Simulation summary

r²SCAN-D4/SMD//B3LYP-D4 run on the aqueous cleavage of the Si-N bond of Si(NH2)2(OH)-N(SiH3)2 (a cluster model of silicon nitride) by H3PO4 with H3O⁺, 3 further explicit waters, etchant at 1 mol/L, its parts already together, associative path (remark: this method missed its lab check) finished: complexation free energy at 25 °C (reactant complex minus separated reactants) = -20.8 kJ mol⁻¹, G_rel of the 1st intermediate (adduct, T = 25 °C, referenced to separated reactants) = -33.0 kJ mol⁻¹, Gibbs free energy change from the isolated reactants to the second transition state (hydrogen transfer) at 25 °C = -32.8 kJ mol⁻¹, ΔG(IM2) relative to isolated reactants (adduct, T = 25 °C) = -71.0 kJ mol⁻¹, Gibbs energy at 25 °C of the third activated complex (formation of the Si–O bond and transfer of hydrogen) taking the separated reactants as zero = -47.1 kJ mol⁻¹, Gibbs energy ΔG at 25 °C of the third intermediate (an adduct) referenced to infinitely separated reactants = -58.8 kJ mol⁻¹
r²SCAN-D4/SMD//B3LYP-D4 run on the aqueous cleavage of the Mo-O bond of MoO2(OH)-OMoO2OH (a cluster model of MoO3) by oxalic acid, 3 further explicit waters, etchant at 1 mol/L, a path on which the metal first binds the new group (remark: this method missed its lab check; includes the metal's uptake of water; the metal may hold too few waters; forms with a further bridge, which can be much lower, were left out) finished: complexation free energy at 25 °C (reactant complex minus separated reactants) = 6.3 kJ mol⁻¹, G(TS1) − G(separated reactants) for Mo–O formation at 25 °C = 21.6 kJ mol⁻¹, ΔG of the first intermediate (bond unbroken, new non-aqua ligand on the metal) vs. separated reactants at 25 °C = -18.1 kJ mol⁻¹, G_rel of intermediate 2 after coordination of a new non-water ligand to the metal and before bond cleavage (25 °C, reference: separated reactants) = -32.1 kJ mol⁻¹, relative Gibbs energy of TS3 (Mo-O scission, 25 °C, separated reactants = 0) = 2.3 kJ mol⁻¹, relative Gibbs energy of the post-reaction complex (25 °C, separated reactants as zero) = -14.1 kJ mol⁻¹
LC-ωPBE-D3(BJ)/SMD//B3LYP-D4 run on Si–O cleavage reaction Si(CH₃)₂(OH)–OSiH₃ + 2 HF in water (cluster model of low-k OSG), 3 extra explicit H2O, [preassociated etchant] = 1 M, associative mechanism (remark: this method missed its lab check) finished: complexation free energy at 25 °C (reactant complex minus separated reactants) = 24.6 kJ mol⁻¹, ΔG(separated reactants → TS1) for Si-F formation with 4 H transfers at 25 °C = 76.7 kJ mol⁻¹, ΔG of the adduct intermediate with respect to the separate reactants at 25 °C = 53.0 kJ mol⁻¹, G(TS2) − ΣG(isolated reactants) for Si–O bond breaking with 2 H transfers at 25 °C = 78.5 kJ mol⁻¹, relative Gibbs energy of the post-reaction complex (25 °C, separated reactants as zero) = 18.6 kJ mol⁻¹
r²SCAN-D4/SMD//B3LYP-D4 run on Si–N bond breaking mediated by two HF in the SiCN model compound Si(CH₃)(OH)₂-NHSiH₃ in water, 3 extra explicit H2O, [preassociated etchant] = 1 M, associative mechanism (remark: this method missed its lab check) finished: complexation free energy at 25 °C (reactant complex minus separated reactants) = 13.7 kJ mol⁻¹, G(TS1) − G(separated reactants) for Si–F formation at 25 °C = 37.6 kJ mol⁻¹, ΔG of the adduct intermediate with respect to the separate reactants at 25 °C = -2.1 kJ mol⁻¹, Gibbs free energy change ΔG on going from the separated reactants to the second TS (Si–N scission) at 25 °C = 2.3 kJ mol⁻¹, relative Gibbs energy of the post-reaction complex (25 °C, separated reactants as zero) = -50.0 kJ mol⁻¹
r²SCAN-D4/SMD//B3LYP-D4 run on water attack on cluster-modeled SiO₂ (Si(OSiH₃)(OH)₂-OSiH₃) with Si-O bond rupture in aqueous solution, associative reaction in pure water with 6 more waters included explicitly (remark: this method missed its lab check) finished: complexation free energy at 25 °C (reactant complex minus separated reactants) = 2.7 kJ mol⁻¹, G_rel of the 1st intermediate (adduct, T = 25 °C, referenced to separated reactants) = 58.7 kJ mol⁻¹, Gibbs free energy change from the isolated reactants to the second transition state (hydrogen transfer) at 25 °C = 64.1 kJ mol⁻¹, ΔG(IM2) relative to isolated reactants (adduct, T = 25 °C) = 65.0 kJ mol⁻¹, relative Gibbs energy of the post-reaction complex (25 °C, separated reactants as zero) = 16.2 kJ mol⁻¹
LC-ωPBE-D3(BJ)/SMD//B3LYP-D4 run on aqueous cleavage of the Si-Si bond of Si(OH)-Si at a corner of a ten-atom cage cut from silicon and capped with H, as on a (111) face (a cluster model of silicon) by F⁻ with NH4⁺, 3 extra explicit H2O, [preassociated etchant] = 1 M, associative mechanism (remark: this method missed its lab check) finished: complexation free energy at 25 °C (reactant complex minus separated reactants) = 16.8 kJ mol⁻¹, G(TS1) − G(separated reactants) for Si–F formation at 25 °C = 60.8 kJ mol⁻¹, G_rel of the 1st intermediate (adduct, T = 25 °C, referenced to separated reactants) = 48.7 kJ mol⁻¹, ΔG of the second intermediate vs. separated reactants (bond broken, new group bound to the center, 25 °C) = 64.5 kJ mol⁻¹, relative Gibbs energy of the third transition state (hydrogen transfer, 25 °C, separated reactants = 0) = 89.1 kJ mol⁻¹, relative Gibbs energy of the post-reaction complex (25 °C, separated reactants as zero) = -31.2 kJ mol⁻¹
LC-ωPBE-D3(BJ)/SMD//B3LYP-D4 run on the aqueous cleavage of the Si-O bond of Si(CH=CH2)(CH3)2-OSiH3 (a cluster model of a silylated oxide or low-k film) by acid hydrolysis with H3O⁺, 3 further explicit waters, etchant at 1 mol/L, direct path with no adduct (remark: this method missed its lab check; probably too high, as the hydronium must stay beside the bond) finished: complexation free energy at 25 °C (reactant complex minus separated reactants) = 31.6 kJ mol⁻¹, free energy of the activated complex relative to the isolated reactants, new Si-O bond forming as an old Si-O bond breaks with H transfer, 25 °C = 92.2 kJ mol⁻¹, relative Gibbs energy of the post-reaction complex (25 °C, separated reactants as zero) = 44.9 kJ mol⁻¹
LC-ωPBE-D3(BJ)/SMD//B3LYP-D4 run on splitting of the silicon–hydrogen bond of SiH(SiH₃)(OH)–H (a cluster mimicking silicon) by HF dissolved in water, with 3 extra explicit water molecules and 1 M etchant, via an associative route (remark: this method missed its lab check) finished: complexation free energy at 25 °C (reactant complex minus separated reactants) = 20.5 kJ mol⁻¹, ΔG of the adduct intermediate with respect to the separate reactants at 25 °C = 56.9 kJ mol⁻¹, ΔG(separated reactants → TS2) for Si–H bond cleavage with transfer of H at 25 °C = 66.5 kJ mol⁻¹, relative Gibbs energy of the post-reaction complex (25 °C, separated reactants as zero) = -66.1 kJ mol⁻¹
r²SCAN-D4/SMD//B3LYP-D4 run on the aqueous oxidation of the Si-H bond of Si-H at a corner of a ten-atom cage cut from silicon and capped with H, as on a (111) face (a cluster model of silicon) by peracetic acid with HF, 3 further explicit waters, etchant at 1 mol/L, its parts already together, one-step oxidation (remark: this method missed its lab check) finished: complexation free energy at 25 °C (reactant complex minus separated reactants) = 27.3 kJ mol⁻¹, Gibbs energy of activation Δ‡G from separate reactants (T = 25 °C, making Si–O and H–O, breaking Si–H and O–O, transferring 2 H) = 84.7 kJ mol⁻¹, relative Gibbs energy of the post-reaction complex (25 °C, separated reactants as zero) = -376.8 kJ mol⁻¹
ωB97M-V/C-PCM//B3LYP-D4 run on the aqueous cleavage of the In-O bond of In(OH)2(H2O)-OSi(OH)3 (a cluster model of a silicate of In) by HCl, 3 further explicit waters, etchant at 1 mol/L, its parts already together, a path on which the metal first binds the new group (remark: this method missed its lab check; includes the metal's uptake of water; the metal may hold too few waters; forms with a further bridge, which can be much lower, were left out) finished: complexation free energy at 25 °C (reactant complex minus separated reactants) = -97.0 kJ mol⁻¹, G(TS1) − G(separated reactants) for In–Cl formation at 25 °C = -80.6 kJ mol⁻¹, ΔG of the first intermediate (bond unbroken, new non-aqua ligand on the metal) vs. separated reactants at 25 °C = -109.4 kJ mol⁻¹, Gibbs energy ΔG at 25 °C of transition state 2 (2 hydrogen transfers) referenced to infinitely separated reactants = -84.6 kJ mol⁻¹, G_rel of intermediate 2 after coordination of a new non-water ligand to the metal and before bond cleavage (25 °C, reference: separated reactants) = -98.7 kJ mol⁻¹, relative Gibbs energy of TS3 (In-O scission, 25 °C, separated reactants = 0) = -80.3 kJ mol⁻¹
r²SCAN-D4/SMD//B3LYP-D4 run on the aqueous oxidation of the Ge-Ge bond of Ge(OGeH3)3-GeH3 (a cluster model of germanium under its native oxide) by peracetic acid, 3 further explicit waters, etchant at 1 mol/L, multistep oxidation (remark: this method missed its lab check) finished: complexation free energy at 25 °C (reactant complex minus separated reactants) = 13.7 kJ mol⁻¹, ΔG of the adduct intermediate with respect to the separate reactants at 25 °C = 30.2 kJ mol⁻¹, ΔG(isolated reactants → TS2) at 25 °C (Ge-O formation, Ge-Ge and O-O cleavage and 2 H transfers in TS2) = 55.9 kJ mol⁻¹, relative Gibbs energy of the post-reaction complex (25 °C, separated reactants as zero) = -343.6 kJ mol⁻¹
LC-ωPBE-D3(BJ)/SMD//B3LYP-D4 run on aqueous cleavage of the Si-Ge bond of Si(OH)2-Ge on an edge of a ten-atom cage cut from silicon and capped with H, as on a (100) face, with Si elsewhere (a cluster model of SiGe) by F⁻, with 3 extra explicit water molecules and 1 M etchant, via an associative route (remark: this method missed its lab check) finished: complexation free energy at 25 °C (reactant complex minus separated reactants) = 13.7 kJ mol⁻¹, G(TS1) − G(separated reactants) for Si–F formation at 25 °C = 48.7 kJ mol⁻¹, G_rel of the 1st intermediate (adduct, T = 25 °C, referenced to separated reactants) = 37.9 kJ mol⁻¹, Gibbs free energy change ΔG on going from the separated reactants to the second TS (Si–Ge scission) at 25 °C = 39.6 kJ mol⁻¹, ΔG of the second intermediate vs. separated reactants (bond broken, new group bound to the center, 25 °C) = 23.8 kJ mol⁻¹, relative Gibbs energy of the third transition state (hydrogen transfer, 25 °C, separated reactants = 0) = 35.5 kJ mol⁻¹
ωB97M-V/SMD//B3LYP-D4 run on water attack on cluster-modeled SiO₂ (SiF₃-OSi(OH)₃) with Si-O bond rupture in aqueous solution, associative reaction in pure water with 2 more waters included explicitly (remark: this method missed its lab check) finished: complexation free energy at 25 °C (reactant complex minus separated reactants) = 10.2 kJ mol⁻¹, G(TS1) − G(separated reactants) for Si–O formation at 25 °C = 20.7 kJ mol⁻¹, G_rel of the 1st intermediate (adduct, T = 25 °C, referenced to separated reactants) = 3.6 kJ mol⁻¹, Gibbs free energy change from the isolated reactants to the second transition state (hydrogen transfer) at 25 °C = 10.7 kJ mol⁻¹, ΔG(IM2) relative to isolated reactants (adduct, T = 25 °C) = 10.3 kJ mol⁻¹, relative Gibbs energy of the third transition state (hydrogen transfer, 25 °C, separated reactants = 0) = 27.6 kJ mol⁻¹
PBE0-D3(BJ)/SMD//B3LYP-D4 run on rupture of the Sc–O linkage of Sc(OH)₂(H₂O)–OSi(OH)₃ (a molecular model of scandium silicate) on reaction with HCl in water, reactants plus 3 explicit H2O, preformed etchant complex conc. 1 M, incoming group attaches to the metal first (remark: this method missed its lab check; includes the metal's uptake of water; the metal may hold too few waters; forms with a further bridge, which can be much lower, were left out) finished: complexation free energy at 25 °C (reactant complex minus separated reactants) = -88.5 kJ mol⁻¹, G(TS1) − G(separated reactants) for Sc–Cl formation at 25 °C = -63.4 kJ mol⁻¹, ΔG of the first intermediate (bond unbroken, new non-aqua ligand on the metal) vs. separated reactants at 25 °C = -79.8 kJ mol⁻¹, Gibbs energy ΔG at 25 °C of transition state 2 (2 hydrogen transfers) referenced to infinitely separated reactants = -51.4 kJ mol⁻¹, G_rel of intermediate 2 after coordination of a new non-water ligand to the metal and before bond cleavage (25 °C, reference: separated reactants) = -58.0 kJ mol⁻¹, relative Gibbs energy of TS3 (Sc-O scission, 25 °C, separated reactants = 0) = -38.4 kJ mol⁻¹
PBE0-D3(BJ)/SMD//B3LYP-D4 run on Si–O bond cleavage in Si(OH)₃-OAs(OH)₂ (a cluster model of As-doped oxide) by H₂PO₄⁻ in aqueous solution, with 3 extra explicit water molecules and 1 M etchant, via an associative route (remark: this method missed its lab check) finished: complexation free energy at 25 °C (reactant complex minus separated reactants) = -5.6 kJ mol⁻¹, G(TS1) − G(separated reactants) for Si–O formation at 25 °C = 43.3 kJ mol⁻¹, ΔG of the adduct intermediate with respect to the separate reactants at 25 °C = 29.3 kJ mol⁻¹, Gibbs free energy of TS2 (Si–O bond cleavage with H transfer) relative to the separated reactants at 25 °C = 49.4 kJ mol⁻¹, relative Gibbs energy of the post-reaction complex (25 °C, separated reactants as zero) = -7.1 kJ mol⁻¹
ωB97M-V/C-PCM//B3LYP-D4 run on hydrolytic cleavage of the Si-O linkage of Si(CF₃)(OH)₂-OSiH₃ in neutral water (cluster model, low-k film or silane monolayer), associative reaction in pure water with 3 more waters included explicitly (remark: this method missed its lab check) finished: complexation free energy at 25 °C (reactant complex minus separated reactants) = 5.2 kJ mol⁻¹, G(TS1) − G(separated reactants) for Si–O formation at 25 °C = 25.2 kJ mol⁻¹, G_rel of the 1st intermediate (adduct, T = 25 °C, referenced to separated reactants) = 24.8 kJ mol⁻¹, ΔG(IM2) relative to isolated reactants (adduct, T = 25 °C) = 50.7 kJ mol⁻¹, Gibbs energy ΔG at 25 °C of the third intermediate (an adduct) referenced to infinitely separated reactants = 42.5 kJ mol⁻¹, Gibbs free energy change at 25 °C on going from the separated reactants to transition state 4 (breaking of the Si-O bond) = 42.9 kJ mol⁻¹
r²SCAN-D4/SMD//B3LYP-D4 run on water attack on cluster-modeled SiGe (Ge(SiH₃)(OH)₂-SiH₃) with Ge-Si bond rupture in aqueous solution, 1 additional explicit water molecule(s), neat water, direct mechanism without adduct (remark: this method missed its lab check) finished: complexation free energy at 25 °C (reactant complex minus separated reactants) = 9.6 kJ mol⁻¹, G(TS) − G(separated reactants) at 25 °C for forming Ge-O, breaking Ge-Si and transferring H = 158.7 kJ mol⁻¹, relative Gibbs energy of the post-reaction complex (25 °C, separated reactants as zero) = -9.7 kJ mol⁻¹
ωB97M-V/C-PCM//B3LYP-D4 run on the aqueous oxidation of the Si-Si bond of Si(OH)2-Si on an edge of a ten-atom cage cut from silicon and capped with H, as on a (100) face (a cluster model of silicon) by H2O2 with NH3, 3 further explicit waters, etchant at 1 mol/L, its parts already together, multistep oxidation (remark: this method missed its lab check) finished: complexation free energy at 25 °C (reactant complex minus separated reactants) = 25.8 kJ mol⁻¹, G(TS1) − G(separated reactants) for Si–O formation at 25 °C = 53.9 kJ mol⁻¹, ΔG of the adduct intermediate with respect to the separate reactants at 25 °C = 25.0 kJ mol⁻¹, free energy of the second transition state (Si–O bond forming, Si–Si and O–O bonds breaking, hydrogen transfer) with respect to the isolated reactants at 25 °C = 48.2 kJ mol⁻¹, relative Gibbs energy of the post-reaction complex (25 °C, separated reactants as zero) = -500.9 kJ mol⁻¹
LC-ωPBE-D3(BJ)/SMD//B3LYP-D4 run on Si-Si bond scission of the silicon model cluster SiH₃-SiH₃ by F⁻ in water, with 2 extra explicit water molecules and 1 M etchant, via an associative route (remark: this method missed its lab check) finished: complexation free energy at 25 °C (reactant complex minus separated reactants) = 32.3 kJ mol⁻¹, G(TS1) − G(separated reactants) for Si–F formation at 25 °C = 50.2 kJ mol⁻¹, G_rel of the 1st intermediate (adduct, T = 25 °C, referenced to separated reactants) = 45.6 kJ mol⁻¹, ΔG of the second intermediate vs. separated reactants (bond broken, new group bound to the center, 25 °C) = 97.7 kJ mol⁻¹, Gibbs free energy of intermediate 3 (bond cleaved, new group on the central atom) relative to the separated reactants at 25 °C = 91.1 kJ mol⁻¹, ΔG(TS4) vs. separated reactants (H transfer, 25 °C) = 84.7 kJ mol⁻¹
LC-ωPBE-D3(BJ)/SMD//B3LYP-D4 run on Si-O cleavage by aqueous HF/HCl in a Si(OSiH₃)₃-OSiH₃ cluster representing SiO₂, 3 extra explicit H2O, [preassociated etchant] = 1 M, associative mechanism (remark: this method missed its lab check) finished: complexation free energy at 25 °C (reactant complex minus separated reactants) = 37.1 kJ mol⁻¹, ΔG(separated reactants → TS1) for Si-F formation with 2 H transfers at 25 °C = 72.3 kJ mol⁻¹, G_rel of the 1st intermediate (adduct, T = 25 °C, referenced to separated reactants) = 73.0 kJ mol⁻¹, ΔG(IM2) relative to isolated reactants (adduct, T = 25 °C) = 55.1 kJ mol⁻¹, relative Gibbs energy of TS3 (Si-O scission, 25 °C, separated reactants = 0) = 57.0 kJ mol⁻¹, relative Gibbs energy of the post-reaction complex (25 °C, separated reactants as zero) = 32.8 kJ mol⁻¹
ωB97M-V/C-PCM//B3LYP-D4 run on aqueous-phase Si-C oxidation of SiF₃-CH₂SiH₃ (cluster model of either SiC or SiCO) by HO₂⁻, multistep oxidation in 1 M etchant with 3 extra explicit solvent waters (remark: this method missed its lab check) finished: complexation free energy at 25 °C (reactant complex minus separated reactants) = 24.5 kJ mol⁻¹, G_rel of the 1st intermediate (adduct, T = 25 °C, referenced to separated reactants) = -40.0 kJ mol⁻¹, ΔG of TS2 vs. separated reactants (Si–O formation, 25 °C) = -18.8 kJ mol⁻¹, ΔG(IM2) relative to isolated reactants (adduct, T = 25 °C) = -18.2 kJ mol⁻¹, relative Gibbs energy of the post-reaction complex (25 °C, separated reactants as zero) = -374.6 kJ mol⁻¹
LC-ωPBE-D3(BJ)/SMD//B3LYP-D4 run on the aqueous cleavage of the Ge-Si bond of GeH2(SiH3)-SiH3 (a cluster model of SiGe) by F⁻, 2 further explicit waters, etchant at 1 mol/L, direct path with no adduct (remark: this method missed its lab check) finished: complexation free energy at 25 °C (reactant complex minus separated reactants) = 35.4 kJ mol⁻¹, Gibbs energy of the first transition state relative to the separated reactants (Ge-F forms, Ge-O forms and Ge-Si breaks, 25 °C) = 172.4 kJ/mol, Gibbs free energy of the intermediate (bond cleaved, new group on the central atom) relative to the separated reactants at 25 °C = 168.0 kJ mol⁻¹, Gibbs free energy change from the isolated reactants to the second transition state (hydrogen transfer) at 25 °C = 167.8 kJ mol⁻¹, relative Gibbs energy of the post-reaction complex (25 °C, separated reactants as zero) = 51.5 kJ mol⁻¹
ωB97M-V/C-PCM//B3LYP-D4 run on the aqueous cleavage of the Mo-O bond of MoO2(OH)-OMoO2OH (a cluster model of MoO3) by Cl⁻, 3 further explicit waters, etchant at 1 mol/L, a path on which the metal first binds the new group (remark: this method missed its lab check; includes the metal's uptake of water; the metal may hold too few waters; forms with a further bridge, which can be much lower, were left out) finished: complexation free energy at 25 °C (reactant complex minus separated reactants) = -45.8 kJ mol⁻¹, G(TS1) − G(separated reactants) for Mo–Cl formation at 25 °C = -37.6 kJ mol⁻¹, G_rel of the intermediate after coordination of a new non-water ligand to the metal and before bond cleavage (25 °C, reference: separated reactants) = -43.6 kJ mol⁻¹, relative Gibbs energy of the post-reaction complex (25 °C, separated reactants as zero) = -16.5 kJ mol⁻¹
ωB97M-V/SMD//B3LYP-D4 run on aqueous cleavage of the Si-N bond of Si(OPO(OH)2)(OH)2-NHSiH3 (a cluster model of nitride in phosphoric acid) by HF with H3O⁺, 3 extra explicit H2O, [preassociated etchant] = 1 M, associative mechanism (remark: this method missed its lab check) finished: complexation free energy at 25 °C (reactant complex minus separated reactants) = -2.7 kJ mol⁻¹
PBE0-D3(BJ)/SMD//B3LYP-D4 run on Si–N bond cleavage by H₃PO₄ at SiF₂-NH in the SiF₂NH(SiH₂NH) ring (silicon nitride cluster model) in aqueous solution, with 3 extra explicit water molecules and 1 M etchant, via an associative route (remark: this method missed its lab check) finished: complexation free energy at 25 °C (reactant complex minus separated reactants) = 24.1 kJ mol⁻¹, G_rel of the 1st intermediate (adduct, T = 25 °C, referenced to separated reactants) = 19.6 kJ mol⁻¹, Gibbs energy ΔG at 25 °C of transition state 2 (2 hydrogen transfers) referenced to infinitely separated reactants = 21.6 kJ mol⁻¹, ΔG(IM2) relative to isolated reactants (adduct, T = 25 °C) = -59.0 kJ mol⁻¹, relative Gibbs energy of the third transition state (hydrogen transfer, 25 °C, separated reactants = 0) = -44.1 kJ mol⁻¹, Gibbs energy ΔG at 25 °C of the third intermediate (an adduct) referenced to infinitely separated reactants = -39.2 kJ mol⁻¹
PBE0-D3(BJ)/SMD//B3LYP-D4 run on attack of OH⁻ on SiF₃-OGa(OH)₂(H₂O) (a cluster representing gallium silicate) that breaks the Si–O bond in water, with 3 extra explicit water molecules and 1 M etchant, via an associative route (remark: this method missed its lab check; includes the metal's uptake of water; the metal may hold too few waters; forms with a further bridge, which can be much lower, were left out) finished: complexation free energy at 25 °C (reactant complex minus separated reactants) = -66.4 kJ mol⁻¹, G(TS1) − G(separated reactants) for Si–O formation at 25 °C = -48.4 kJ mol⁻¹, G_rel of the 1st intermediate (adduct, T = 25 °C, referenced to separated reactants) = -55.4 kJ mol⁻¹, Gibbs free energy change from the isolated reactants to the second transition state (hydrogen transfer) at 25 °C = -53.4 kJ mol⁻¹, ΔG(IM2) relative to isolated reactants (adduct, T = 25 °C) = -68.4 kJ mol⁻¹, relative Gibbs energy of the third transition state (hydrogen transfer, 25 °C, separated reactants = 0) = -67.4 kJ mol⁻¹
PBE0-D3(BJ)/SMD//B3LYP-D4 run on Si-Si scission by F⁻(aq) (Si model cluster: SiH(SiH₃)₂-SiH₃), with 2 extra explicit water molecules and 1 M etchant, via an associative route (remark: this method missed its lab check) finished: complexation free energy at 25 °C (reactant complex minus separated reactants) = 33.4 kJ mol⁻¹, G(TS1) − G(separated reactants) for Si–F formation at 25 °C = 54.1 kJ mol⁻¹, G_rel of the 1st intermediate (adduct, T = 25 °C, referenced to separated reactants) = 47.4 kJ mol⁻¹, Gibbs free energy ΔG at 25 °C of the second transition state, in which the Si–Si bond breaks, referenced to infinitely separated reactants = 108.6 kJ mol⁻¹, ΔG of the second intermediate vs. separated reactants (bond broken, new group bound to the center, 25 °C) = 89.7 kJ mol⁻¹, Gibbs energy at 25 °C of the third activated complex (formation of the Si–O bond and transfer of hydrogen) taking the separated reactants as zero = 105.0 kJ mol⁻¹
ωB97M-V/C-PCM//B3LYP-D4 run on reaction of HF with SiF₃–OSi(OH)₃ (model compound for SiO₂) that cleaves the Si–O linkage in aqueous solution, associative path, 1 extra explicit water, 1 M etchant (remark: this method missed its lab check) finished: complexation free energy at 25 °C (reactant complex minus separated reactants) = 27.9 kJ mol⁻¹, first transition-state free energy with respect to infinitely separated reactants (silicon–fluorine bond formation and hydrogen transfer, 25 °C) = 37.9 kJ mol⁻¹, G_rel of the 1st intermediate (adduct, T = 25 °C, referenced to separated reactants) = 36.0 kJ mol⁻¹, Gibbs free energy change from the isolated reactants to the second transition state (hydrogen transfer) at 25 °C = 39.8 kJ mol⁻¹, relative Gibbs energy of the post-reaction complex (25 °C, separated reactants as zero) = 39.2 kJ mol⁻¹
r²SCAN-D4/SMD//B3LYP-D4 run on aqueous cleavage of the Ge-Ge bond of GeH-Ge at a corner of a ten-atom cage cut from germanium and capped with H, as on a (111) face (a cluster model of germanium) by HF, with 3 extra water molecules treated explicitly, 1 mol L⁻¹ etchant, via a dissociative pathway (remark: this method missed its lab check) finished: complexation free energy at 25 °C (reactant complex minus separated reactants) = 25.5 kJ mol⁻¹, Gibbs energy of the first transition state relative to the separated reactants (Ge-Ge breaks and H transfer, 25 °C) = 169.1 kJ/mol, ΔG(intermediate) vs. separated reactants (bond broken, site left vacant, 25 °C) = 155.1 kJ mol⁻¹, ΔG of TS2 vs. separated reactants (Ge–F formation, 25 °C) = 164.5 kJ mol⁻¹, relative Gibbs energy of the post-reaction complex (25 °C, separated reactants as zero) = 53.6 kJ mol⁻¹
ωB97M-V/C-PCM//B3LYP-D4 run on aqueous hydrolysis of the Si-O bond of Si(OH)₃-OPO(OH)₂ (a cluster model of phosphosilicate glass) assisted by H₃PO₄, with 3 extra explicit water molecules and 1 M etchant, via an associative route (remark: this method missed its lab check) finished: complexation free energy at 25 °C (reactant complex minus separated reactants) = -19.6 kJ mol⁻¹, relative Gibbs energy of the post-reaction complex (25 °C, separated reactants as zero) = -3.1 kJ mol⁻¹
LC-ωPBE-D3(BJ)/SMD//B3LYP-D4 run on Si-O cleavage by aqueous HF/H₃PO₄ in a Si(OSiH₃)₂(OH)-OH cluster representing SiO₂, 3 extra explicit H2O, [preassociated etchant] = 1 M, associative mechanism (remark: this method missed its lab check) finished: complexation free energy at 25 °C (reactant complex minus separated reactants) = 30.7 kJ mol⁻¹, first transition-state free energy with respect to infinitely separated reactants (silicon–fluorine bond formation and hydrogen transfer, 25 °C) = 63.2 kJ mol⁻¹, G_rel of the 1st intermediate (adduct, T = 25 °C, referenced to separated reactants) = 36.9 kJ mol⁻¹, ΔG(IM2) relative to isolated reactants (adduct, T = 25 °C) = 35.3 kJ mol⁻¹, relative Gibbs energy of TS3 (Si-O scission, 25 °C, separated reactants = 0) = 55.2 kJ mol⁻¹, relative Gibbs energy of the post-reaction complex (25 °C, separated reactants as zero) = 8.1 kJ mol⁻¹
PBE0-D3(BJ)/SMD//B3LYP-D4 run on the aqueous cleavage of the Ge-O bond of Ge(OGeH3)(OH)2-OGeH3 (a cluster model of GeO2) by OH⁻, 3 further explicit waters, etchant at 1 mol/L, associative path (remark: this method missed its lab check) finished: complexation free energy at 25 °C (reactant complex minus separated reactants) = -4.5 kJ mol⁻¹, first transition-state free energy with respect to infinitely separated reactants (germanium–oxygen bond formation and hydrogen transfer, 25 °C) = 32.1 kJ mol⁻¹, ΔG of the adduct intermediate with respect to the separate reactants at 25 °C = -1.4 kJ mol⁻¹, Gibbs free energy change ΔG on going from the separated reactants to the second TS (Ge–O scission) at 25 °C = 28.5 kJ mol⁻¹, relative Gibbs energy of the post-reaction complex (25 °C, separated reactants as zero) = -1.6 kJ mol⁻¹